First-principles data

1. O dangling bond (backed by one Si) with added H near the interface of SiO2 on Si(001) (model 4), 7.4 Å into the amorphous SiO2 from interface 1: r2SCAN (remark: one site in one model; a lower structure may be missing; the same calculation in HSE06 missed its lab check) binding energy (positive if bound) relative to interstitial H 4.5 Å into the amorphous SiO2 (Fermi level at the VBM of Si) 3.63 eV, binding energy (positive if bound) relative to interstitial H 4.5 Å into the amorphous SiO2 (Fermi level at mid-gap of Si) 3.63 eV, binding energy (positive if bound) relative to interstitial H 4.5 Å into the amorphous SiO2 (Fermi level at the CBM of Si) 3.63 eV